DFT results

LaPd2Ga3 (P6/mmm), r2SCAN structure by r2SCAN + Boltzmann transport with a constant mean free path (remark: not checked against measurements) => Δρ_⊥/ρ_0 (orbital, averaged over three axes, Bλ = 100 T·nm) 3.5 %, Δρ_⊥/ρ_0 (orbital, averaged over three axes, Bλ = 1000 T·nm) 62 %, ordinary (orbital) longitudinal magnetoresistance averaged over three axes at a field–mean-free-path product of 100 T nm 1.4 %, ordinary (orbital) longitudinal magnetoresistance averaged over three axes at a field–mean-free-path product of 1000 T nm 19 %
zirconium copper silicide (ZrCuSi) (Pnma, no. 62), r2SCAN-relaxed structure, b < a < c by HSE06 + Boltzmann transport with a constant mean free path (remark: not checked against measurements) => Δρ_⊥/ρ_0 (orbital, averaged over three axes, Bλ = 100 T·nm) 1.5 %, Δρ_⊥/ρ_0 (orbital, averaged over three axes, Bλ = 1000 T·nm) 44 %, ordinary (orbital) longitudinal magnetoresistance averaged over three axes at a field–mean-free-path product of 100 T nm 1.0 %, ordinary (orbital) longitudinal magnetoresistance averaged over three axes at a field–mean-free-path product of 1000 T nm 28 %
lanthanum rhodium silicide (LaRh3Si2) (Imma, no. 74), r²SCAN geometry, c < a < b setting by PBEsol + Boltzmann transport with a constant mean free path (remark: not checked against measurements) => Δρ_⊥/ρ_0 (orbital, averaged over three axes, Bλ = 100 T·nm) 1.7 %, Δρ_⊥/ρ_0 (orbital, averaged over three axes, Bλ = 1000 T·nm) 71 %, ordinary (orbital) longitudinal magnetoresistance averaged over three axes at a field–mean-free-path product of 100 T nm 0.55 %, ordinary (orbital) longitudinal magnetoresistance averaged over three axes at a field–mean-free-path product of 1000 T nm 11 %
tantalum boride (Ta3B2) (P4/mbm, no. 127), after r2SCAN structural relaxation by r2SCAN + Boltzmann transport with a constant mean free path (remark: not checked against measurements) => Δρ_⊥/ρ_0 (orbital, averaged over three axes, Bλ = 100 T·nm) 1.7 %, Δρ_⊥/ρ_0 (orbital, averaged over three axes, Bλ = 1000 T·nm) 36 %, ordinary (orbital) longitudinal magnetoresistance averaged over three axes at a field–mean-free-path product of 100 T nm 0.53 %, ordinary (orbital) longitudinal magnetoresistance averaged over three axes at a field–mean-free-path product of 1000 T nm 7.2 %
Ca2Pt2Ge (C2/c), r2SCAN structure, axes b < c < a by PBEsol + Boltzmann transport with a constant mean free path (remark: not checked against measurements) => Δρ_⊥/ρ_0 (orbital, averaged over three axes, Bλ = 100 T·nm) 2.1 %, Δρ_⊥/ρ_0 (orbital, averaged over three axes, Bλ = 1000 T·nm) 56 %, ordinary (orbital) longitudinal magnetoresistance averaged over three axes at a field–mean-free-path product of 100 T nm 1.3 %, ordinary (orbital) longitudinal magnetoresistance averaged over three axes at a field–mean-free-path product of 1000 T nm 33 %
lanthanum magnesium silicide (LaMgSi2) (I41/amd, no. 141), after r2SCAN structural relaxation by LAK + Boltzmann transport with a constant mean free path (remark: not checked against measurements) => Δρ_⊥/ρ_0 (orbital, averaged over three axes, Bλ = 100 T·nm) 3.5 %, Δρ_⊥/ρ_0 (orbital, averaged over three axes, Bλ = 1000 T·nm) 69 %, ordinary (orbital) longitudinal magnetoresistance averaged over three axes at a field–mean-free-path product of 100 T nm 1.2 %, ordinary (orbital) longitudinal magnetoresistance averaged over three axes at a field–mean-free-path product of 1000 T nm 15 %
Li2AgSn2 (I41/amd), r2SCAN structure by HSE06 + Boltzmann transport with a constant mean free path (remark: not checked against measurements) => Δρ_⊥/ρ_0 (orbital, averaged over three axes, Bλ = 100 T·nm) 1.9 %, Δρ_⊥/ρ_0 (orbital, averaged over three axes, Bλ = 1000 T·nm) 46 %, ordinary (orbital) longitudinal magnetoresistance averaged over three axes at a field–mean-free-path product of 100 T nm 0.67 %, ordinary (orbital) longitudinal magnetoresistance averaged over three axes at a field–mean-free-path product of 1000 T nm 10 %
LaCuPb (P63/mmc), r2SCAN structure by HSE06 + Boltzmann transport with a constant mean free path (remark: not checked against measurements) => Δρ_⊥/ρ_0 (orbital, averaged over three axes, Bλ = 100 T·nm) 3.5 %, Δρ_⊥/ρ_0 (orbital, averaged over three axes, Bλ = 1000 T·nm) 98 %, ordinary (orbital) longitudinal magnetoresistance averaged over three axes at a field–mean-free-path product of 100 T nm 0.70 %, ordinary (orbital) longitudinal magnetoresistance averaged over three axes at a field–mean-free-path product of 1000 T nm 12 %
B2 LuCd, after r2SCAN structural relaxation by HSE06 + Boltzmann transport with a constant mean free path (remark: not checked against measurements) => Δρ_⊥/ρ_0 (orbital, averaged over three axes, Bλ = 100 T·nm) 1.3 %, Δρ_⊥/ρ_0 (orbital, averaged over three axes, Bλ = 1000 T·nm) 23 %, ordinary (orbital) longitudinal magnetoresistance averaged over three axes at a field–mean-free-path product of 100 T nm 0.18 %, ordinary (orbital) longitudinal magnetoresistance averaged over three axes at a field–mean-free-path product of 1000 T nm 3.5 %
Nb4B3C2 (Cmcm), r2SCAN structure, axes c < a < b by r2SCAN+SOC + Boltzmann transport with a constant mean free path (remark: not checked against measurements) => Δρ_⊥/ρ_0 (orbital, averaged over three axes, Bλ = 100 T·nm) 3.9 %, Δρ_⊥/ρ_0 (orbital, averaged over three axes, Bλ = 1000 T·nm) 86 %, ordinary (orbital) longitudinal magnetoresistance averaged over three axes at a field–mean-free-path product of 100 T nm 1.8 %, ordinary (orbital) longitudinal magnetoresistance averaged over three axes at a field–mean-free-path product of 1000 T nm 21 %
CuSe (Cmcm), r2SCAN structure, axes a < b < c by LAK + Boltzmann transport with a constant mean free path (remark: not checked against measurements) => Δρ_⊥/ρ_0 (orbital, averaged over three axes, Bλ = 100 T·nm) 0.89 %, Δρ_⊥/ρ_0 (orbital, averaged over three axes, Bλ = 1000 T·nm) 31 %, ordinary (orbital) longitudinal magnetoresistance averaged over three axes at a field–mean-free-path product of 100 T nm 0.56 %, ordinary (orbital) longitudinal magnetoresistance averaged over three axes at a field–mean-free-path product of 1000 T nm 6.8 %
calcium silver silicide (Ca2AgSi3) (Fmmm, no. 69), r2SCAN-relaxed structure, a < b < c by HSE06 + Boltzmann transport with a constant mean free path (remark: not checked against measurements) => Δρ_⊥/ρ_0 (orbital, averaged over three axes, Bλ = 100 T·nm) 0.69 %, Δρ_⊥/ρ_0 (orbital, averaged over three axes, Bλ = 1000 T·nm) 33 %, ordinary (orbital) longitudinal magnetoresistance averaged over three axes at a field–mean-free-path product of 100 T nm 0.15 %, ordinary (orbital) longitudinal magnetoresistance averaged over three axes at a field–mean-free-path product of 1000 T nm 2.6 %